{"formula": "monoclinic ordered Sr0.5Ba0.5O2", "sg": "C2/m, #12", "xc": "r2SCAN+D3(BJ)-ATM", "mean electron mass [electron masses]": 0.58}
{"formula": "CuPt-ordered In0.5Al0.5P", "sg": "R3m, #160", "case": "-3% (0001) biaxial strain", "xc": "r²SCAN", "strain normal to the (0001) plane [%]": 1.683}
{"formula": "monoclinic Al3SbS4Se2", "sg": "Cm, #8", "xc": "r²SCAN", "mean electron mass [electron masses]": 1.37}
{"formula": "Lu2Si2O7", "sg": "C2/m", "case": "at 12 GPa", "xc": "GGA-PBEsol", "remark": "without LO-TO splitting", "top optical phonon [cm⁻¹]": 1120}
{"formula": "monoclinic ordered Mg0.5Cd0.5S", "sg": "Cm, #8", "xc": "AM05", "volume [Å³ per atom]": 23.9}
{"formula": "monoclinic SiC3O8", "sg": "C2, #5", "xc": "DD-PBE0", "computed band gap [eV]": 11.27}
{"formula": "cubic GaNaCs2Br6", "sg": "Fm-3m, #225", "case": "lattice parameters set to Cs2NaInBr6 values", "xc": "r2SCAN+D3(BJ)-ATM", "remark": "without LO-TO splitting", "top optical phonon [cm⁻¹]": 173}
{"formula": "tetragonal PbZrO4", "sg": "I4_1/a, #88", "xc": "GGA-PBEsol", "elastic Debye temperature [K]": 316.6}
{"formula": "orthorhombic BeMgO2", "sg": "Pmc2_1, #26", "xc": "PET-OMAD-S (machine-learned potential)", "mean lattice thermal conductivity at 300 K [W/(m K)]": 21.78, "mean lattice thermal conductivity at 300 K with a single isotope of each element [W/(m K)]": 22.20}
{"formula": "PbSe2", "sg": "I4/mcm", "case": "-0.75% biaxial strain in the (001) plane", "xc": "GFN1-xTB (tight binding)", "volume [Å³ per atom]": 23.2}
{"formula": "orthorhombic Al3RhWTi", "sg": "Amm2, #38", "xc": "HSE", "volume [Å³ per atom]": 14.8}
{"formula": "triclinic ScAsSSe3", "sg": "P1, #1", "xc": "optB88-vdW", "computed band gap [eV]": 0.34}
{"formula": "BaSb2O6", "sg": "P4/mmm", "case": "+2% biaxial strain in the (001) plane, other dimensions held", "xc": "HSE", "energy relative to the unstrained cell [meV/atom]": 13.93, "mean in-plane stress, positive in tension [GPa]": 7.553}
{"formula": "ZnNi2Ga", "sg": "P4/mmm", "xc": "HSE", "remark": "without LO-TO splitting", "top optical phonon [cm⁻¹]": 258}
{"formula": "triclinic CuSc3O6", "sg": "P-1, #2", "case": "-1.5% (010) biaxial strain", "xc": "GGA-PBEsol", "lowest optical phonon at the zone centre (negative if imaginary) [cm⁻¹]": 141.9}
{"formula": "tetragonal TiAg4Te4", "sg": "I-42m, #121", "xc": "PET-OMAD-S+D3(BJ) (machine-learned potential)", "lowest optical phonon at the zone centre (negative if imaginary) [cm⁻¹]": 18.85}